Simulation summary

Calculations on Nb adatom at a close-packed Al(100) step with r2SCAN+rVV10 (remark: this method missed its lab check on metal adatoms; functionals disagree on its spin; one such structure, met by chance) yield an E_ad from the free atom, after surface incorporation or rearrangement of -6.498 eV.